| Crystal | Space group | Case | Functional | Ionization potential [eV] |
|---|---|---|---|---|
| RbMgIrCl6(11-20) | P312, No. 149 | film thickness 6.3 Å | hybrid DFT (HSE06) | 7.3 |
| α-cristobalite GeO2(001) | P4_12_12, No. 92 | film thickness 10.8 Å | r²SCAN+D3(BJ) | 8.3 |
| SrHOI(110) | Pnma, No. 62 | film thickness 9.2 Å | r²SCAN+rVV10 | 6.1 |
| Cd2ZnWO6(010) | P2_1/c, No. 14 | film thickness 11.0 Å | DFT (PBEsol) | 6.9 |
| LiAlSe2(110) | I-42d, No. 122 | film thickness 6.2 Å | hybrid DFT (HSE06) | 6.6 |
| LaAl3O6(001) | C2/c, No. 15 | film thickness 5.4 Å | DFT (PBEsol) | 5.6 |
| CrClBr2 | C2/m | sheet, 1 layer | hybrid DFT (HSE06) | 7.7 |
| monoclinic Y2O3(001) | C2/m, No. 12 | film thickness 22.5 Å | DFT (r2SCAN) | 2.6 |
| CrSiTe3 | R-3, No. 148 | 2D slab, 2 monolayers | hybrid DFT (HSE06) | 5.4 |
| CoAsO4(110) | Imma, No. 74 | film thickness 10.0 Å | HSE12 | 8.3 |
| K2AuCoO4(010) | Amm2, No. 38 | film thickness 6.6 Å | HISS | 5.5 |
| AgSbS2(010) | Pnma, No. 62 | film thickness 9.6 Å | PBEsol+D3(BJ) | 5.5 |
| NbVO5(100) | P4/nmm, No. 129 | film thickness 6.8 Å | PBEsol+U | 7.6 |
| InGaS2 | P21/m | (010) surface, 11.0 Å film | HISS | 5.3 |
| YFeF6(100) | C2/m, No. 12 | film thickness 7.9 Å | HISS | 11.3 |
| AlCl3 | - | Pb_Al in a sheet, 1-in-8 replacement | r²SCAN+rVV10 | 7.0 |
| RbNa5As2(010) | Immm, No. 71 | film thickness 4.5 Å | TASK | 2.1 |
| CsRbPdSe2(010) | Imm2, No. 44 | film thickness 19.0 Å | TM | 3.9 |
| BaScIrO6(11-20) | P312, No. 149 | film thickness 5.3 Å | r²SCAN+rVV10 | 6.1 |
| MgCd2Hg2Te5(11-20) | R3m, No. 160 | film thickness 9.2 Å | r²SCAN+D4 | 5.5 |
| MgBi2Te4 | R-3m | sheet, 1 layer | HSE06+D3 | 5.5 |
| K3LaBr6(11-20) | R-3, No. 148 | film thickness 4.1 Å | DFT (r2SCAN) | 6.1 |
| H2InPO5(001) | P-1, No. 2 | film thickness 13.0 Å | WC | 7.2 |
| Ag2AlF5 | Immm | (100) surface, 9.2 Å film | SOGGA | 6.1 |